According to DFT-r2SCAN, substitutional N on the O site in amorphous In-Ga-O (In:Ga = 1:2) (on a threefold-coordinated O site with Ga neighbors at 1.88, 1.91 and 1.95 Å in the pristine host) (remark: a learned potential made the glass; not checked against measurements, and a related check on crystals missed; a single hole may be bound too weakly; one site in one model) has a trap depth Ec − Et (+1/0) of 0.99 eV, a trap depth Ec − Et (0/-1) of 0.80 eV, a trap level Et − Ev (+1/0) of 0.88 eV and a trap level Et − Ev (0/-1) of 1.08 eV.
According to B2GP-PLYP-D3(BJ)//ωB97X-D3(BJ), the reaction AlF3(CO)(g) + e⁻ → AlF2(CO)⁺(g) + F⁻(g) + e⁻ (remark: not checked against measurements) has a 0 K thermochemical threshold energy of 10.84 eV.
According to DFT-PBEsol, NbNiAs2 [Pnma] (r²SCAN meta-GGA geometry, axes labelled c, a, b from longest to shortest) has a specific Sharvin conductance, (111) plane of 0.331 ×10¹⁵ S/m².
According to r2SCAN+rVV10, Hf(NEtMe)4 adsorbed on bare Ru(0001) (undissociated, 0.63 molecules/nm²) (remark: this method missed its lab check) has a binding energy to the surface (negative if bound) of -4.03 eV.